Calculated properties

Au1 Bi1 Ca2 [Fm-3m, No. 225], biaxial ε_∥ = -0.75%, (001) plane
functional: r2SCANh
V/N: 26.9 Å^3/atom

CsRbSrCaAs2 [Pmm2]
functional: evGW@r2SCAN
calculated electronic band gap: 2.22 eV

Nb3W [Pm-3n]
functional: MACE-MPA-0 (machine-learned potential)
max. Γ phonon freq. (computed cell): 276.1 cm-1
alloy formation energy referenced to the Pm-3n phases of tungsten and niobium: -87.28 meV atom⁻¹

Cu1 In1 Se2 [P3m1, No. 156]
functional: PET-OMAD-S (machine-learned potential)
bulk modulus K: 56 GPa
measured: Cu1 In1 Se2 (chalcopyrite, I-42d): bulk modulus = 48 GPa

Pb1 Se1 Te1 Zn1 [R3m, No. 160], with the lattice vectors of HgZnSeTe
functional: B3LYP+SOC
calculated min. direct gap: 1.744 eV

Sb2O3 [P21/c], -3.6% biaxial strain in the (010) plane, other dimensions held
functional: PET-OMat-S+D3(BJ) (machine-learned potential)
ΔE vs. the undeformed cell: 18.90 meV atom⁻¹
mean biaxial stress (tension positive): -5.741 GPa

pyrite-type OsSe2
functional: r2SCAN
calculated electronic band gap: 0.00 eV

ordered AgCdI1.5Cl1.5 [Cm, No. 8]
functional: PET-OMAD-S (machine-learned potential)
polycrystalline shear modulus in the Voigt-Reuss-Hill approximation: 5.25 GPa
modulus of elasticity (Hill average): 14.62 GPa
max. Γ phonon freq. (computed cell): 196.1 cm-1
mixing enthalpy with respect to C2/m AgCdCl3 and C2/m AgCdI3: 26.33 meV atom⁻¹
Poisson's ratio (Voigt–Reuss–Hill average): 0.392
isotropic aggregate V_P: 2.366 km s⁻¹

Al1 Cu1 Ti1 Zn1 [F-43m, No. 216]
functional: OFR2
N(E) within ~0.2 eV of E_F: 0.480 states/eV per atom
mean Fermi velocity ⟨v_F⟩: 3.656 10⁵ m/s

Hf1 Pt1 S6 Zr1 [P3m1, No. 156]
functional: evGW0@PBEsol
calculated min. direct gap: 2.161 eV

ordered Si0.5Ge0.125Sn0.375 [Cm, No. 8]
functional: HSE06
ΔE_f: 0.15 eV/atom

Ag2 Ba1 La1 Zn2 [P-3m1, No. 164]
functional: HSE06
N(E) within ~0.2 eV of E_F: 0.567 states/eV per atom
polycrystalline shear modulus in the Voigt-Reuss-Hill approximation: 7.43 GPa
modulus of elasticity (Hill average): 20.90 GPa
elastic stiffness c11: 53.26 GPa
elastic stiffness c12: 39.47 GPa
elastic stiffness c13: 32.35 GPa

Ca1 Cd1 O4 V1 [Cm, No. 8]
functional: r2SCAN
ΔE_f: -2.27 eV/atom

ordered In0.75Al0.25Sb0.5As0.5 [Pmm2, No. 25]
functional: MN15-L
electron band mass: 0.04 m₀

CoPd2Al3 [P4/mmm]
functional: WC
calculated electronic band gap: 0.00 eV

Nb2 Pt1 Ta2 [Cm, No. 8]
functional: HISS
calculated electronic band gap: 0.00 eV